HSE06-D3(BJ)//r2SCAN+rVV10 run on F-terminated m-HfO2(-111) (18.3 F nm⁻²), reaction Hf* + 4 F* + CF3COOH(g) → Hf vacancy + HfF3(CF3COO)(g) + HF(g) at a top Hf atom (originally bonded to 6 F; already out on the surface, 6.3 Å from its lattice site), 1.31 nm² cell of a rebuilt version of the surface (remark: r2SCAN+rVV10 missed its lab check on which materials etch; the surface has many rebuilt forms, and lower ones may exist; the surface is metastable, as it has a lower form) finished: overall reaction energy, normalised to the number of atoms removed = 2.72 eV